Formula & Symmetry & System & Method & Remark & Substitution energy [eV] \\
\hline
MgGeAs2 & I-42d & Cu substituting for Mg, 1 in 8 & LDA & doubtful: it includes the strain energy of another functional's geometry & 1.65 \\
InAl2As3 & Cc & Ga(In), 1 out of 8 & MS-B86bl & doubtful: it includes the strain energy of another functional's geometry & -0.15 \\
half-Heusler ScRhTe & - & Pd(Rh), 1 out of 8 & rev-vdW-DF2 & doubtful: it includes the strain energy of another functional's geometry & 0.75 \\
TaN (tantalum mononitride) & P-62m & Li(Ta) (6-fold site), 1 out of 18 & r2SCAN & doubtful & 1.60 \\
IrGe4 & P3_121 & Pt(Ir), 1 out of 6 & optB88-vdW & doubtful: it includes the strain energy of another functional's geometry & -0.11 \\
Ge (germanium) & P4_32_12 & Ni(Ge) (site 1 of 2), 1 out of 48 & r2SCAN & doubtful & 1.55 \\
Ta2MoN3 & P-6m2 & P substituting for N (next to 6 Ta), 1 in 12 & HSE06 & - & 3.00 \\
Cu3PSe4 & Pmn21 & Pt substituting for Cu (site 2 of 2), 1 in 12 & r2SCAN+rVV10 & doubtful: it includes the strain energy of another functional's geometry & 1.28 \\
LiBaAs & P-6m2 & Y(Ba), 1 out of 8 & PET-OMat-S (machine-learned potential) & - & 0.49 \\
Ba2Bi2O7 & Imma & Sb substituting for Bi (site 1 of 2), 1 in 8 & TM & doubtful: it includes the strain energy of another functional's geometry & -2.35 \\
Ti6Ru5Ir & Immm & Hf(Ti) (next to 2 Ir and 6 Ru), 1 out of 12 & PBEsol & doubtful: it relaxed to a cell whose proportions differ from the given one's by over 8% & 0.27 \\
tetradymite (Bi2Te2S) & R-3m & I substituting for Te, 1 in 14 & r2SCAN+D3(BJ) & - & 0.10 \\
BaSrTa2O7 & Immm & N(O) (site 4 of 5), 1 out of 28 & r2SCAN & - & 5.10 \\
Ga5Al2As5Sb2 & P1 & Sn substituting for Ga (site 1 of 5), 1 in 10 & PBEsol & doubtful & 1.02 \\
BaH5O3Cl & P4/nmm & Y(Ba), 1 out of 4 & rVV10 & - & 2.56 \\
velikite (Cu2HgSnS4) & - & Ni(Cu), 1 out of 8 & PET-OMat-S (machine-learned potential) & - & 0.49 \\